Zr5AlSn2 in I4/mcm, no. 140 by DFT (r2SCAN) -> net spin moment (with spin-orbit coupling) 0.73 μB per formula unit